BaY2WTe6 [P-1] by r²SCAN → volume 35.2 Å³ per atom
Ba2ScCrN4 [P-1] by r²SCAN → volume 17.2 Å³ per atom